formula  system  method  remark  N 1s binding energy (referenced to the vacuum level of the adsorbate-free surface, calibrated to one measured line) [eV]  N 1s binding energy shift relative to the substrate peak [eV]
β-Si3N4 (0001) with surface densities of 6.0 nm⁻² for NH2 and 6.0 nm⁻² for NH  N atom (in Cl3H2NTa; bonded to 2 H and Ta) of the adsorbed product of the step N-TaCl4* + NH3 → N-TaCl3(NH2)* + HCl (earlier: TaCl5 binds at N-H and loses Cl as HCl), surface coverage 0.67 nm⁻²  PBEsol ΔSCF on r2SCAN+rVV10 geometries  its lab check passed, but had no case like this; the product may have lower forms  401.57  1.02